MACE-MPA-0 (machine-learned potential) predicts that Ta substituting for Nb in NbW6Mo (P4/mmm) (1 in 4) has a ΔE_sub of -0.12 eV.

DFT-LDA gives substitutional iridium on the cadmium site (Ir_Cd) in Cd2SnO4 (Pbam) (sublattice concentration 1/8) (remark: doubtful: it includes the strain energy of another functional's geometry) a ΔE_sub of 3.69 eV.

r²SCAN predicts that substitutional arsenic on the zinc site (As_Zn) in ZnSiO3 (Ibam) (sublattice concentration 1/8) (remark: doubtful: it includes the strain energy of another functional's geometry) has a ΔE_sub of 4.22 eV.

DFT-LDA predicts that substitutional iodine on the bromine site (I_Br) in WCl3Br (C2/m) (sublattice concentration 1/6) (remark: doubtful: it includes the strain energy of another functional's geometry) has a ΔE_sub of 0.51 eV.

r²SCAN gives substitutional tellurium on the bromine site (Te_Br) in RbBrCl2 (P63/mmc) (sublattice concentration 1/8) a ΔE_sub of 0.86 eV.

PET-OMat-S (machine-learned potential) gives Y substituting for Nb (6-fold site) in Nb3B2 (P4/mbm) (1 in 18) a ΔE_sub of 2.20 eV.

vdW-DF3-opt2 gives substitutional mercury on the indium site (Hg_In) in MgHf4InC2 (P-6m2) (sublattice concentration 1/4) (remark: doubtful: it includes the strain energy of another functional's geometry) a ΔE_sub of 0.34 eV.

GGA-PBEsol predicts that substitutional calcium on the potassium site (Ca_K) in K2NaRhH6 (P-3m1) (sublattice concentration 1/12) has a ΔE_sub of -0.09 eV.